With DFT (PBEsol), we obtain for Gd$_2$GaAlO$_6$ (space group C2/m) a mean distance from the Gd site to its first shell of neighbours of 2.296 Å.